DFT results

Ruddlesden-Popper Ba4Ti3O10, stress-free, space group Fmm2, the ideal Ruddlesden-Popper cell's axes a ≤ b | PBEsol on r2SCAN+rVV10 geometries (remark: not checked against measurements) | mean Born effective charge Z*aa of Ba: 2.75 e | average Born effective charge of Ba along the b axis: 2.75 e | ⟨Z*cc⟩ of Ba: 2.83 e | mean Born effective charge Z*aa of Ti: 6.17 e | average Born effective charge of Ti along the b axis: 6.17 e | ⟨Z*cc⟩ of Ti: 5.89 e
perovskite cell of 8 BaTiO₃ units with co-substitution of 1 Ba by La and 1 Ti by Ga, 1 SQS cell, unstressed, sp. gr. R3m, apc ≤ bpc ≤ cpc | PBEsol on r2SCAN+rVV10 geometries (remark: not checked against measurements) | mean Born effective charge Z*aa of Ba: 2.81 e | average Born effective charge of Ba along the b axis: 2.81 e | ⟨Z*cc⟩ of Ba: 2.81 e | mean Born effective charge Z*aa of La: 4.29 e | average Born effective charge of La along the b axis: 4.29 e | ⟨Z*cc⟩ of La: 4.29 e
perovskite (BaZrO₃)_8 containing 1 substitutional Ce at Zr positions, R3̄, cell relaxed at zero pressure, pseudocubic frame with a ≤ b ≤ c | PBEsol on r2SCAN+rVV10 geometries (remark: not checked against measurements) | mean Born effective charge Z*aa of Ba: 2.73 e | average Born effective charge of Ba along the b axis: 2.73 e | ⟨Z*cc⟩ of Ba: 2.73 e | mean Born effective charge Z*aa of Zr: 6.11 e | average Born effective charge of Zr along the b axis: 6.11 e | ⟨Z*cc⟩ of Zr: 6.11 e
perovskite cell of 8 BaTiO₃ units with co-substitution of 4 Ba by Ca and 4 Ti by Hf, single SQS, zero stress, space group P1, pseudocubic axes with a ≤ b ≤ c | PBEsol on r2SCAN+rVV10 geometries (remark: not checked against measurements) | mean Born effective charge Z*aa of Ba: 2.70 e | average Born effective charge of Ba along the b axis: 2.72 e | ⟨Z*cc⟩ of Ba: 2.84 e | mean Born effective charge Z*aa of Ca: 2.57 e | average Born effective charge of Ca along the b axis: 2.59 e | ⟨Z*cc⟩ of Ca: 2.49 e
perovskite cell of 8 BaTiO₃ units with co-substitution of 4 Ba by La and 4 Ti by Al, monoclinic Cc, single special quasirandom structure at zero stress, pseudocubic axes a ≤ b ≤ c | PBEsol on r2SCAN+rVV10 geometries (remark: not checked against measurements) | mean Born effective charge Z*aa of Ba: 2.90 e | average Born effective charge of Ba along the b axis: 2.90 e | ⟨Z*cc⟩ of Ba: 2.91 e | mean Born effective charge Z*aa of La: 4.32 e | average Born effective charge of La along the b axis: 4.32 e | ⟨Z*cc⟩ of La: 4.34 e